Task: estimate the HSE06 result for an oxygen vacancy close to the interface between amorphous SiO2 and (-201) β-Ga2O3 (1.7 Å into β-Ga2O3 from interface 2, site bonded to 3 Ga) (remark: one site in one model; shallow levels aren't counted; a nearby site is lower; a lower state of another sort isn't counted).
Answer: lowest-formation-energy charge state, E_F at VBM of β-Ga2O3 2 e and stable charge with the Fermi level at the CBM of β-Ga2O3 0.00 e

Q: What does HISS give for the oxygen vacancy with an added nitrogen atom near the interface of amorphous Al2O3 deposited on β-Ga2O3(-201) (1.1 Å deep, β-Ga2O3 side of interface 1) (remark: one site in one model; shallow levels aren't counted)?
A: The lowest-formation-energy charge state, E_F at VBM of β-Ga2O3 is 1 e and the stable charge with the Fermi level at the CBM of β-Ga2O3 is -1 e.